DFT results

Task: estimate the r²SCAN+rVV10 result for Cu$_{6}$Ca$_{7}$NaO$_{12}$Cl$_{4}$ (Amm2).
Answer: net moment 0.00 μB/atom

Q: What does r2SCAN meta-GGA give for V$_{4}$O$_{7}$ (112) (P-1)?
A: The ionization energy is 5.19 eV.

Q: What does r2SCAN meta-GGA give for the (3-11) surface of Dy16O23(O2) (P1) (remark: may be polar)?
A: The surface energy is 1.14 J/m2.

Q: What does r²SCAN+rVV10 give for 3R-NbS2 (R3m)?
A: The barrier to sliding is 1.55 meV/Å².

Q: What does a fit to the RPA's screening (on r²SCAN's bands) give for Zn$_{6}$HgO$_{7}$ (P6$_{3}$)?
A: The inverse range of the screening is 1.34 Å⁻¹.

Task: estimate the r²SCAN+rVV10 result for TlBi11O6F24 (P1).
Answer: density 8.90 g/cm³, energy above competing phases 13 meV/atom and cohesive energy 3.98 eV/atom

Task: estimate the HSE06 hybrid DFT result for V$_{2}$BiTe$_{3}$I (P3m1).
Answer: computed band gap 1.67 eV

Q: What does r2SCAN meta-GGA give for pyrochlore Hf$_{2}$Y$_{2}$O$_{7}$?
A: The energy of formation is -3.83 eV/atom.

Q: What does r2SCAN meta-GGA give for a neutral O vacancy defect (Vac$_\text{O}$) in GaAgO$_{2}$ (Pna2$_{1}$)?
A: The change of the net moment by a vacancy is 0.00 μB.

Q: What does r²SCAN+rVV10 give for Cd$_{7}$Tl$_{2}$Te$_{10}$ (C2)?
A: The density is 6.13 g/cm³, the energy above competing phases is 37 meV/atom and the cohesive energy is 2.46 eV/atom.

Task: estimate the r2SCAN meta-GGA result for the (101) surface of TiIrGa5 (P4/mmm).
Answer: work function 4.15 eV

Task: estimate the r²SCAN for the defects, against the other code's G0W0 band edges result for hexagonal GaHoO$_{3}$ (P6$_{3}$cm).
Answer: p-type doping limit above G0W0's valence-band top 2.16 eV and n-type doping limit below G0W0's conduction-band bottom -0.14 eV